DFT results

HSE06 predicts that La on the Hf site next to W on the Hf site (La_Hf–W_Hf) in monoclinic HfO2 (P21/c, No. 14) (charge -1, spin 1, about C1 symmetry, nucleus: Hf with 7 O at 2.04 to 2.24 Å, 3.38 Å from the atom with the most spin) (remark: hardly checked against measurements for such a metal; the isotropic part lacks core polarization) has an isotropic hyperfine coupling constant of ¹⁷⁷Hf of 8.70 MHz and a dipolar ¹⁷⁷Hf hyperfine coupling constant T (A∥ = a_iso + 2T) of 0.27 MHz.